- Cu4In3AlSe8 in P1, Hg substituting for In (site 1 of 3), 1 in 6: DFT (r2SCAN) ΔE_sub 1.3 eV
- Al7PAs6 in Cm, Si substituting for P, 1 in 5: r²SCAN+D4 ΔE_sub 2.9 eV
- Ti2Sn in P63/mmc, Mg substituting for Ti (11-fold site), 1 in 24: PET-MAD-S 1.6 (machine-learned potential) ΔE_sub 1.0 eV
- tetragonal In2GaAsSb2 in I-4m2, No. 119, Al_In, substituted fraction x = 1/10: r²SCAN+SOC (remark: doubtful: it includes the strain energy of another functional's geometry) ΔE_sub -0.2 eV
- Tl3SCl in C2/m, Ca substituting for Tl (next to 3 S), 1 in 18: rMS-RPBEl (remark: doubtful: it includes the strain energy of another functional's geometry) ΔE_sub -1.7 eV
- L10 PtMn, Ta_Mn, substituted fraction x = 1/16: DFT (r2SCAN) ΔE_sub 0.1 eV
- rhombohedral Hg2SeTe in R3m, No. 160, Cd_Hg (next to 4 Te), substituted fraction x = 1/16: DFT (LDA) (remark: doubtful: it includes the strain energy of another functional's geometry) ΔE_sub -0.4 eV
- orthorhombic beryllium silicon nitride, S_N (site 2 of 2), substituted fraction x = 1/32: PET-OMat-S+D3(BJ) (machine-learned potential) ΔE_sub 2.7 eV
- hexagonal intermetallic NbAu2 in P6/mmm, No. 191, Co_Nb, substituted fraction x = 1/9: MACE-MPA-0 (machine-learned potential) ΔE_sub 1.9 eV
- LaAuS2 in Pc, Se substituting for S (next to 2 Au), 1 in 16: hybrid DFT (HSE06) ΔE_sub 0.3 eV
- monoclinic intermetallic SrPdIn4 in P21/m, No. 11, Au_Pd, substituted fraction x = 1/4: optB88-vdW (remark: doubtful: it includes the strain energy of another functional's geometry) ΔE_sub 0.4 eV
- A-lanthanum oxide, Pb_La, substituted fraction x = 1/18: DFT-PBEsol ΔE_sub 6.9 eV
- Ni3Fe in P63/mmc, Al substituting for Fe, 1 in 6: DFT-PBEsol ΔE_sub -1.3 eV
- VPt3 in Pm-3m, Hf substituting for Pt, 1 in 24: DFT-PBEsol ΔE_sub -0.8 eV
- rhombohedral indium gallium phosphide InGaP2 in R-3m, No. 166, Cd_In, substituted fraction x = 1/8: DFT (LDA) (remark: doubtful: it includes the strain energy of another functional's geometry) ΔE_sub 0.4 eV
- cubic cesium tin mercury bromide Cs2SnHgBr6 in Fm-3m, No. 225, In_Sn, substituted fraction x = 1/4: SCAN+rVV10 (remark: doubtful: it includes the strain energy of another functional's geometry) ΔE_sub -0.8 eV